AlCuPtTi (F4̄3m)
functional: PBEsol
remark: without LO-TO splitting
highest-frequency Γ mode without LO–TO splitting: 286 cm^-1

ordered HgGe₀.₅Si₀.₅Bi₂ (I4̄)
functional: MACE-MPA-0 (machine-learned potential)
remark: without LO-TO splitting
highest-frequency Γ mode without LO–TO splitting: 252 cm^-1

MgBaGe (Pnma)
functional: PBEsol
remark: without LO-TO splitting
highest-frequency Γ mode without LO–TO splitting: 237 cm^-1

arsenopyrite-type IrN₂, -2.4% equibiaxial strain in (010)
functional: HSE06
remark: without LO-TO splitting
highest-frequency Γ mode without LO–TO splitting: 1043 cm^-1

MoHfB₄ (P6/mmm)
functional: PBEsol
remark: without LO-TO splitting
highest-frequency Γ mode without LO–TO splitting: 809 cm^-1

SnTeS₄ (P2/m)
functional: PET-MAD-S 1.6+D3(BJ) (machine-learned potential)
remark: without LO-TO splitting
highest-frequency Γ mode without LO–TO splitting: 331 cm^-1

Al₃GaN₃P (Amm2)
functional: HISS
remark: without LO-TO splitting
highest-frequency Γ mode without LO–TO splitting: 640 cm^-1

PtIr₅ (Cmmm), +1% equibiaxial strain in (001)
functional: PBEsol
remark: without LO-TO splitting
highest-frequency Γ mode without LO–TO splitting: 197 cm^-1

ordered RbCl₀.₂₅Br₀.₇₅ (Pm3̄m)
functional: optB88-vdW
remark: without LO-TO splitting
highest-frequency Γ mode without LO–TO splitting: 108 cm^-1

ZnAg₃ (I4/mmm)
functional: HSE06
remark: without LO-TO splitting
highest-frequency Γ mode without LO–TO splitting: 161 cm^-1

AgCuCdSiTe4 (I-4)
functional: HSE06
remark: without LO-TO splitting
highest-frequency Γ mode without LO–TO splitting: 361 cm^-1

ScLu₃Te₃O₄ (Amm2)
functional: SevenNet-l3i5 (machine-learned potential)
remark: without LO-TO splitting
highest-frequency Γ mode without LO–TO splitting: 439 cm^-1

Al₂GaCo₃ (P4/mmm)
functional: PBEsol
remark: without LO-TO splitting
highest-frequency Γ mode without LO–TO splitting: 400 cm^-1

La3Tl3S3TeSe2 (Cm), +1.8% shear strain between [100] and [010]
functional: PBEsol
remark: without LO-TO splitting
highest-frequency Γ mode without LO–TO splitting: 224 cm^-1

LuZn3InO6 (R3m)
functional: r2SCAN
remark: without LO-TO splitting
highest-frequency Γ mode without LO–TO splitting: 718 cm^-1

TiSi5C6 (P3m1)
functional: GFN1-xTB (tight binding)
remark: without LO-TO splitting
highest-frequency Γ mode without LO–TO splitting: 793 cm^-1